Computed values

Within DFT (r2SCAN), V2MoC3 [P63/mmc] (spin-orbit: if heavy) is found to have a phonon-limited resistivity at room temperature along the most conductive direction (r2SCAN, with any spin-orbit correction) of 21.63 μΩ-cm, a resistivity anisotropy ρ_max/ρ_min (r2SCAN, with any spin-orbit correction) of 1.05, an electrical resistivity due to phonon scattering at 77 K in the Ziman approximation, using r2SCAN with any correction for spin-orbit interaction of 0.92 μΩ-cm, a phonon-limited (1/ρ)(dρ/dT) at room temperature of 0.497 % per K, a Drude relaxation time at room temperature (r2SCAN, with any spin-orbit correction) of 18.7 fs and a r²SCAN intraband plasma frequency with spin-orbit coupling correction, if any of 3.45 eV.

Within DFT (r2SCAN), Nb5S4 [I4/m] is found to have a phonon-limited resistivity at room temperature along the most conductive direction (r2SCAN, with any spin-orbit correction) of 76.15 μΩ-cm.

Within DFT (r2SCAN), Zr₂C [R3̄m, rhombohedral] (spin-orbit: if heavy) is found to have a phonon-limited resistivity at room temperature along the most conductive direction (r2SCAN, with any spin-orbit correction) of 20.87 μΩ-cm, a resistivity anisotropy ρ_max/ρ_min (r2SCAN, with any spin-orbit correction) of 2.13, a ρ_ph(77 K) from Ziman's resistivity formula of 2.79 μΩ-cm, a r2SCAN phonon-limited temperature coefficient of resistivity α at room temperature with any correction for spin-orbit coupling of 0.410 % per K, a Drude relaxation time at room temperature (r2SCAN, with any spin-orbit correction) of 12.4 fs and a r²SCAN intraband plasma frequency with spin-orbit coupling correction, if any of 3.95 eV.

Within DFT (r2SCAN), NiCu₃Zn₂ [Pmmm, orthorhombic] (spin-orbit: if heavy) is found to have a phonon-limited resistivity at room temperature along the most conductive direction (r2SCAN, with any spin-orbit correction) of 3.21 μΩ-cm, a resistivity anisotropy ρ_max/ρ_min (r2SCAN, with any spin-orbit correction) of 1.52, a ρ_ph(77 K) from Ziman's resistivity formula of 0.63 μΩ-cm, a r2SCAN phonon-limited temperature coefficient of resistivity α at room temperature with any correction for spin-orbit coupling of 0.361 % per K, a Drude relaxation time at room temperature (r2SCAN, with any spin-orbit correction) of 21.8 fs and a r²SCAN intraband plasma frequency with spin-orbit coupling correction, if any of 7.41 eV.

Within DFT (r2SCAN), MgTiB₄ [P6/mmm, hexagonal] (spin-orbit: if heavy) is found to have a phonon-limited resistivity at room temperature along the most conductive direction (r2SCAN, with any spin-orbit correction) of 6.17 μΩ-cm, a resistivity anisotropy ρ_max/ρ_min (r2SCAN, with any spin-orbit correction) of 3.93, an electrical resistivity due to phonon scattering at 77 K in the Ziman approximation, using r2SCAN with any correction for spin-orbit interaction of 0.13 μΩ-cm, a phonon-limited (1/ρ)(dρ/dT) at room temperature of 0.627 % per K, a Drude relaxation time at room temperature (r2SCAN, with any spin-orbit correction) of 32.2 fs and a r²SCAN intraband plasma frequency with spin-orbit coupling correction, if any of 4.31 eV.

Within DFT (r2SCAN), YAlSi [Cmcm, orthorhombic] (spin-orbit: if heavy) is found to have a phonon-limited resistivity at room temperature along the most conductive direction (r2SCAN, with any spin-orbit correction) of 11.42 μΩ-cm, a resistivity anisotropy ρ_max/ρ_min (r2SCAN, with any spin-orbit correction) of 2.61, an electrical resistivity due to phonon scattering at 77 K in the Ziman approximation, using r2SCAN with any correction for spin-orbit interaction of 1.64 μΩ-cm, a r2SCAN phonon-limited temperature coefficient of resistivity α at room temperature with any correction for spin-orbit coupling of 0.392 % per K, a Drude relaxation time at room temperature (r2SCAN, with any spin-orbit correction) of 16.6 fs and a r²SCAN intraband plasma frequency with spin-orbit coupling correction, if any of 4.33 eV.

Within DFT (r2SCAN), YCoAl₅ [P4/mmm, tetragonal] (spin-orbit: if heavy) is found to have a phonon-limited resistivity at room temperature along the most conductive direction (r2SCAN, with any spin-orbit correction) of 7.66 μΩ-cm, a resistivity anisotropy ρ_max/ρ_min (r2SCAN, with any spin-orbit correction) of 3.29, an electrical resistivity due to phonon scattering at 77 K in the Ziman approximation, using r2SCAN with any correction for spin-orbit interaction of 0.96 μΩ-cm, a r2SCAN phonon-limited temperature coefficient of resistivity α at room temperature with any correction for spin-orbit coupling of 0.396 % per K, a Drude relaxation time at room temperature (r2SCAN, with any spin-orbit correction) of 24.5 fs and a r²SCAN intraband plasma frequency with spin-orbit coupling correction, if any of 4.47 eV.

Within DFT (r2SCAN), Nb₂N [I4₁/amd, tetragonal] (spin-orbit: if heavy) is found to have a phonon-limited resistivity at room temperature along the most conductive direction (r2SCAN, with any spin-orbit correction) of 27.49 μΩ-cm, a resistivity anisotropy ρ_max/ρ_min (r2SCAN, with any spin-orbit correction) of 1.00, an electrical resistivity due to phonon scattering at 77 K in the Ziman approximation, using r2SCAN with any correction for spin-orbit interaction of 3.47 μΩ-cm, a r2SCAN phonon-limited temperature coefficient of resistivity α at room temperature with any correction for spin-orbit coupling of 0.382 % per K, a Drude relaxation time at room temperature (r2SCAN, with any spin-orbit correction) of 9.9 fs and a r²SCAN intraband plasma frequency with spin-orbit coupling correction, if any of 4.24 eV.

Cu₆BeSe₂ [P4̄m2, tetragonal] (spin-orbit: if heavy) was studied in DFT (r2SCAN), where its phonon-limited resistivity at room temperature along the most conductive direction (r2SCAN, with any spin-orbit correction) equals 18.74 μΩ-cm, its resistivity anisotropy ρ_max/ρ_min (r2SCAN, with any spin-orbit correction) equals 9.54, its electrical resistivity due to phonon scattering at 77 K in the Ziman approximation, using r2SCAN with any correction for spin-orbit interaction equals 4.51 μΩ-cm, its r2SCAN phonon-limited temperature coefficient of resistivity α at room temperature with any correction for spin-orbit coupling equals 0.362 % per K, its Drude relaxation time at room temperature (r2SCAN, with any spin-orbit correction) equals 25.7 fs and its r²SCAN intraband plasma frequency with spin-orbit coupling correction, if any equals 2.67 eV.

Within DFT (r2SCAN), Sc₃TiN₄ [Pm3̄m, cubic] (spin-orbit: if heavy) is found to have a phonon-limited resistivity at room temperature along the most conductive direction (r2SCAN, with any spin-orbit correction) of 27.38 μΩ-cm, a resistivity anisotropy ρ_max/ρ_min (r2SCAN, with any spin-orbit correction) of 1.00, a ρ_ph(77 K) from Ziman's resistivity formula of 2.08 μΩ-cm, a r2SCAN phonon-limited temperature coefficient of resistivity α at room temperature with any correction for spin-orbit coupling of 0.440 % per K, a Drude relaxation time at room temperature (r2SCAN, with any spin-orbit correction) of 9.1 fs and a r²SCAN intraband plasma frequency with spin-orbit coupling correction, if any of 4.43 eV.

Within DFT (r2SCAN), Sc₂ZnAl [Fm3̄m, cubic] (spin-orbit: if heavy) is found to have a phonon-limited resistivity at room temperature along the most conductive direction (r2SCAN, with any spin-orbit correction) of 21.28 μΩ-cm, a resistivity anisotropy ρ_max/ρ_min (r2SCAN, with any spin-orbit correction) of 1.00, a ρ_ph(77 K) from Ziman's resistivity formula of 2.84 μΩ-cm, a r2SCAN phonon-limited temperature coefficient of resistivity α at room temperature with any correction for spin-orbit coupling of 0.375 % per K, a Drude relaxation time at room temperature (r2SCAN, with any spin-orbit correction) of 17.9 fs and a r²SCAN intraband plasma frequency with spin-orbit coupling correction, if any of 3.58 eV.

YNiC₂ [Amm2, orthorhombic] was studied in DFT (r2SCAN), where its phonon-limited resistivity at room temperature along the most conductive direction (r2SCAN, with any spin-orbit correction) equals 34.49 μΩ-cm.

Within DFT (r2SCAN), NbGa3 [I4/mmm] (spin-orbit: if heavy) is found to have a phonon-limited resistivity at room temperature along the most conductive direction (r2SCAN, with any spin-orbit correction) of 24.76 μΩ-cm, a resistivity anisotropy ρ_max/ρ_min (r2SCAN, with any spin-orbit correction) of 1.06, an electrical resistivity due to phonon scattering at 77 K in the Ziman approximation, using r2SCAN with any correction for spin-orbit interaction of 3.05 μΩ-cm, a r2SCAN phonon-limited temperature coefficient of resistivity α at room temperature with any correction for spin-orbit coupling of 0.379 % per K, a Drude relaxation time at room temperature (r2SCAN, with any spin-orbit correction) of 42.6 fs and a r²SCAN intraband plasma frequency with spin-orbit coupling correction, if any of 2.13 eV.

Co₃Ge₂Si [P6̄, hexagonal] (spin-orbit: if heavy) was studied in DFT (r2SCAN), where its phonon-limited resistivity at room temperature along the most conductive direction (r2SCAN, with any spin-orbit correction) equals 2.57 μΩ-cm, its resistivity anisotropy ρ_max/ρ_min (r2SCAN, with any spin-orbit correction) equals 24.15, its electrical resistivity due to phonon scattering at 77 K in the Ziman approximation, using r2SCAN with any correction for spin-orbit interaction equals 0.94 μΩ-cm, its r2SCAN phonon-limited temperature coefficient of resistivity α at room temperature with any correction for spin-orbit coupling equals 0.378 % per K, its Drude relaxation time at room temperature (r2SCAN, with any spin-orbit correction) equals 26.2 fs and its r²SCAN intraband plasma frequency with spin-orbit coupling correction, if any equals 5.12 eV.

C49 ZrSi₂ (spin-orbit: if heavy) was studied in DFT (r2SCAN), where its phonon-limited resistivity at room temperature along the most conductive direction (r2SCAN, with any spin-orbit correction) equals 12.50 μΩ-cm, its resistivity anisotropy ρ_max/ρ_min (r2SCAN, with any spin-orbit correction) equals 2.79, its electrical resistivity due to phonon scattering at 77 K in the Ziman approximation, using r2SCAN with any correction for spin-orbit interaction equals 1.39 μΩ-cm, its r2SCAN phonon-limited temperature coefficient of resistivity α at room temperature with any correction for spin-orbit coupling equals 0.411 % per K, its electron momentum relaxation time at room temperature (Drude model) equals 20.5 fs and its Drude plasma frequency calculated with r2SCAN equals 3.74 eV.

CrB₃ [R3̄m, rhombohedral] (spin-orbit: if heavy) was studied in DFT (r2SCAN), where its phonon-limited resistivity at room temperature along the most conductive direction (r2SCAN, with any spin-orbit correction) equals 7.07 μΩ-cm, its resistivity anisotropy ρ_max/ρ_min (r2SCAN, with any spin-orbit correction) equals 2.29, its ρ_ph(77 K) from Ziman's resistivity formula equals 0.47 μΩ-cm, its r2SCAN phonon-limited temperature coefficient of resistivity α at room temperature with any correction for spin-orbit coupling equals 0.488 % per K, its Drude relaxation time at room temperature (r2SCAN, with any spin-orbit correction) equals 20.4 fs and its r²SCAN intraband plasma frequency with spin-orbit coupling correction, if any equals 4.61 eV.